Simulation summary

PET-OMat-S+D3(BJ) (machine-learned potential) predicts that AgAlSe2 in P-4m2 has an arithmetic mean of the Voigt and Reuss shear moduli of 16.26 GPa, a Young's modulus E in the Hill approximation of 44.71 GPa, an elastic modulus C11 of 89.76 GPa, an elastic modulus C12 of 32.42 GPa, an elastic modulus C13 of 52.30 GPa and an elastic modulus C33 of 85.92 GPa. r²SCAN gives BeZnSe2 in Pmc21 an arithmetic mean of the Voigt and Reuss shear moduli of 40.34 GPa, a Young's modulus E in the Hill approximation of 102.2 GPa, a Voigt-Reuss-Hill Poisson ratio ν_VRH of 0.266, a polycrystalline P-wave velocity of 5.098 km/s, a vt (polycrystal) of 2.878 km/s and a Debye temperature ΘD from the average sound velocity of 352.3 K. SevenNet-0 (machine-learned potential) predicts that BiYSb4O8BrCl in I4mm, no. 107 has an arithmetic mean of the Voigt and Reuss shear moduli of 24.73 GPa, a Young's modulus E in the Hill approximation of 65.19 GPa, a max. Γ phonon freq. (computed cell) of 546.5 cm-1, a mixing enthalpy with respect to I4/mmm Bi2Sb4O8BrCl and I4/mmm Y2Sb4O8BrCl of 2.228 meV/atom, a Voigt-Reuss-Hill Poisson ratio ν_VRH of 0.318 and a polycrystalline P-wave velocity of 3.816 km/s. SevenNet-l3i5 (machine-learned potential) predicts that La2SrS2F4 in I4/mmm, no. 139 has an arithmetic mean of the Voigt and Reuss shear moduli of 41.88 GPa, a Young's modulus E in the Hill approximation of 108.1 GPa, an elastic modulus C11 of 148.5 GPa, an elastic modulus C12 of 54.28 GPa, an elastic modulus C13 of 59.67 GPa and an elastic modulus C33 of 128.3 GPa. HSE gives GaAlZn2Ag2Se6 in P1, no. 1 an arithmetic mean of the Voigt and Reuss shear moduli of 22.43 GPa, a Young's modulus E in the Hill approximation of 59.50 GPa, a mixing enthalpy with respect to Cm AgZnGaSe3 and Cm AgZnAlSe3 of 0.258 meV/atom, a Voigt-Reuss-Hill Poisson ratio ν_VRH of 0.326, a polycrystalline P-wave velocity of 4.088 km/s and a vt (polycrystal) of 2.077 km/s. EAM (force field) predicts that Cu4Ni3 in R3m, no. 160 has an arithmetic mean of the Voigt and Reuss shear moduli of 68.40 GPa, a Young's modulus E in the Hill approximation of 176.4 GPa, an elastic modulus C11 of 258.6 GPa, an elastic modulus C12 of 95.12 GPa, an elastic modulus C13 of 71.38 GPa and an elastic modulus C33 of 263.2 GPa. PET-OMat-S (machine-learned potential) gives SrGaAlSe4 in P4/nbm an arithmetic mean of the Voigt and Reuss shear moduli of 15.92 GPa, a Young's modulus E in the Hill approximation of 39.65 GPa, an elastic modulus C11 of 39.69 GPa, an elastic modulus C12 of 16.77 GPa, an elastic modulus C13 of 12.07 GPa and an elastic modulus C33 of 80.28 GPa. PET-OMat-S (machine-learned potential) predicts that SnGa2Ba2GeSb6 in Pm, no. 6 has an arithmetic mean of the Voigt and Reuss shear moduli of 12.41 GPa, a Young's modulus E in the Hill approximation of 32.49 GPa, a max. Γ phonon freq. (computed cell) of 177.8 cm-1, a mixing enthalpy with respect to P21/m BaGaSnSb3 and P21/m BaGaGeSb3 of 4.271 meV/atom, a Voigt-Reuss-Hill Poisson ratio ν_VRH of 0.309 and a polycrystalline P-wave velocity of 2.829 km/s.